DFT results

1. FeCu3 (space group P4/mmm, tetragonal): r²SCAN maximum local spin magnetic moment μ_spin within a sphere 2.95 μ_B
2. Cs2Ce(AsO4)2 (space group I41/amd, tetragonal): HSE06 calculated min. direct gap 3.05 eV, calculated E_g (with SOC) 2.93 eV, calculated min. direct gap (incl. SOC) 2.93 eV
3. CrPaS4 (space group C2/c): r²SCAN electron density-of-states effective mass 3.5 mₑ, effective DOS N_c (T = 300 K) 1.6e+20 cm⁻³, separation between the lowest conduction band and the next one of the same spin 0.00 eV, energy separation to the opposite-spin conduction band minimum 0.15 eV, hole effective mass 2.2 mₑ, hole density-of-states effective mass 2.2 mₑ
4. CaCu2V2O8 (space group P21/c): r²SCAN shifted to the HSE06 gap static index of refraction (electronic only) 2.04, electronic contribution to the dielectric constant 4.14, RI at 589 nm 2.11, Δn (long-wavelength limit) 0.132, optical birefringence at 589 nm 0.154, V-number 19